r2SCAN+rVV10 with HSE06 band edges run on I41/amd YSi2(001) on P21/c Pb2O3(10-1) (remark: this method failed a lab check: a barrier's change between two metals on one substrate) finished: electron barrier = 0.941 eV, hole barrier = 1.05 eV
r2SCAN+rVV10 with HSE06 band edges run on film of monoclinic CuAl(11-2) on cubic TiPtSn(110) (remark: this method failed a lab check: a barrier's change between two metals on one substrate) finished: electron barrier = 0.492 eV, hole barrier = 0.713 eV
r2SCAN+rVV10 with HSE06 band edges run on ZrNCl monolayer on a RuO2(110) electrode (remark: this method failed a lab check: a barrier's change between two contacts, against spectra) finished: electron barrier = 0.873 eV, hole barrier = 2.01 eV
r2SCAN+rVV10 with HSE06 band edges run on film of orthorhombic Ru4Si3(001) on α-GaGeTe(0001) (remark: this method failed a lab check: a barrier's change between two metals on one substrate) finished: electron barrier = 0.355 eV, hole barrier = 0.449 eV
r2SCAN+rVV10 with HSE06 band edges run on film of rock-salt NbN(100) on cubic Rb2O(110), fit 4 (remark: this method failed a lab check: a barrier's change between two metals on one substrate) finished: electron barrier = 0.381 eV, hole barrier = 2.37 eV
r2SCAN+rVV10 with HSE06 band edges run on film of face-centered cubic Pt(100) on layered perovskite Ca3Ti2O7(100) (remark: this method failed a lab check: a barrier's change between two metals on one substrate) finished: electron barrier = 0.830 eV, hole barrier = 3.20 eV
r2SCAN+rVV10 with HSE06 band edges run on Fm-3m Pt(110) on Cmc21 Bi2SiO5(110) (remark: this method failed a lab check: a barrier's change between two metals on one substrate) finished: electron barrier = 1.74 eV, hole barrier = 2.00 eV
r2SCAN+rVV10 with HSE06 band edges run on Mo(110) on Al2O3(100) (β-gallia type) finished: electron barrier = 2.18 eV
r2SCAN+rVV10 with HSE06 band edges run on film of monoclinic Pt3Si(10-1) on orthorhombic P(010) (remark: this method failed a lab check: a barrier's change between two metals on one substrate) finished: electron barrier = 0.207 eV, hole barrier = 0.186 eV
r2SCAN+rVV10 with HSE06 band edges run on film of hexagonal La(0001) on rhombohedral SbI3(0001) (remark: this method failed a lab check: a barrier's change between two metals on one substrate) finished: electron barrier = 0.217 eV, hole barrier = 1.97 eV
r2SCAN+rVV10 with HSE06 band edges run on film of orthorhombic YSi(111) on palmierite-type Ba3V2O8(01-15) (remark: this method failed a lab check: a barrier's change between two metals on one substrate) finished: electron barrier = 0.555 eV, hole barrier = 4.79 eV
r2SCAN+rVV10 with HSE06 band edges run on monolayer MoSe2 on Ru(10-11) (remark: this method failed a lab check: a barrier's change between two contacts, against spectra) finished: electron barrier = 0.842 eV, hole barrier = 0.963 eV
r2SCAN+rVV10 with HSE06 band edges run on film of hexagonal Mg(10-11) on tetragonal LaCuOS(101) (remark: this method failed a lab check: a barrier's change between two metals on one substrate) finished: electron barrier = 0.908 eV, hole barrier = 1.95 eV
r2SCAN with HSE06 band edges run on ZrGe2/GaP(100) (remark: this method failed a lab check: a barrier's change between two contacts on one III–V crystal; this method failed a lab check: a barrier's change between two nitrides or other such compounds on Si or Ge) finished: electron barrier = 0.992 eV, hole barrier = 1.24 eV
r2SCAN+rVV10 with HSE06 band edges run on Fm-3m Ag(100) on P63/mmc LaSeF(10-10) (remark: this method failed a lab check: a barrier's change between two metals on one substrate) finished: electron barrier = 0.855 eV, hole barrier = 1.59 eV
r2SCAN+rVV10 with HSE06 band edges run on film of W5Si3-type V5Si3(100) on cubic CaO(100) (remark: this method failed a lab check: a barrier's change between two metals on one substrate) finished: electron barrier = 1.10 eV, hole barrier = 4.21 eV
r2SCAN+rVV10 with HSE06 band edges run on film of hexagonal Ti(0001) on rhombohedral YOF(0001) (remark: this method failed a lab check: a barrier's change between two metals on one substrate) finished: electron barrier = 1.72 eV, hole barrier = 4.94 eV
r2SCAN+rVV10 with HSE06 band edges run on Pm-3m SrMg(100) on I4/mmm Ba2SnO4(001) (remark: this method failed a lab check: a barrier's change between two metals on one substrate) finished: electron barrier = 0.176 eV, hole barrier = 4.25 eV
r2SCAN+rVV10 with HSE06 band edges run on P-421c Pd4Se(100) on I-4 ZnAl2Se4(100) (remark: this method failed a lab check: a barrier's change between two metals on one substrate) finished: electron barrier = 1.65 eV, hole barrier = 1.58 eV
r2SCAN+rVV10 with HSE06 band edges run on Bi(0001) on LaPO4(001) (monazite structure) finished: electron barrier = 3.36 eV
r2SCAN+rVV10 with HSE06 band edges run on film of hexagonal Tm(10-10) on rhombohedral LaCuO2(01-12) (remark: this method failed a lab check: a barrier's change between two metals on one substrate; 4f levels left out) finished: electron barrier = 0.657 eV, hole barrier = 3.16 eV
r2SCAN+rVV10 with HSE06 band edges run on film of trigonal PtSe2(0001) on zinc-blende BN(110) (remark: this method failed a lab check: a barrier's change between two metals on one substrate) finished: electron barrier = 2.67 eV, hole barrier = 3.12 eV
r2SCAN+rVV10 with HSE06 band edges run on film of orthorhombic Ag3Sn(100) on rhombohedral RbTbSe2(10-14) (remark: this method failed a lab check: a barrier's change between two metals on one substrate; 4f levels left out) finished: electron barrier = 1.02 eV, hole barrier = 1.52 eV
r2SCAN+rVV10 with HSE06 band edges run on film of delafossite PtCoO2(01-12) on tetragonal ZnGeAs2(101) (remark: this method failed a lab check: a barrier's change between two metals on one substrate) finished: electron barrier = 0.721 eV, hole barrier = 0.300 eV